CH3CH(CH3)CH2CH(CH3)CH3* dissociation to CH3CH(CH3)CH2C(CH3)CH3* + H* at the (0001) surface of ruthenium / r²SCAN+rVV10//rev-vdW-DF2 (remark: the same calculation in rev-vdW-DF2 missed its lab check) / barrier height from the adsorbed reactant to the transition state 0.77 eV / E_TS relative to the gas-phase reactant -0.20 eV
the reaction RhCp(CO)2* → Rh(cyclo[CCHCHCHCH])(CO)2* + H* on Rh(111) precovered with 3.8 NH per nm², 1.57 nm² cell / optB88-vdW//rev-vdW-DF2 (remark: the same calculation in rev-vdW-DF2 missed its lab check on clean surfaces' barriers) / barrier height from the adsorbed reactant to the transition state 0.80 eV / E_TS relative to the gas-phase reactant -2.12 eV / ΔE_TS relative to the clean surface (gas-phase reference for both) 0.31 eV
the reaction MoO(OH)I2* → MoOI2* + OH* on Mo(111) / RPBE//rev-vdW-DF2 (remark: the barrier may be far too high, as the path may not begin at the reactant's lowest pose; only an estimate, as no saddle converged) / barrier height from the adsorbed reactant to the transition state 0.93 eV
dissociation of SiF2* into SiF* and F* on Si-terminated hexagonal MoSi2(10-11) / r²SCAN+rVV10//rev-vdW-DF2 (remark: the same calculation in rev-vdW-DF2 missed its lab check) / barrier height from the adsorbed reactant to the transition state 0.34 eV / E_TS relative to the gas-phase reactant -2.23 eV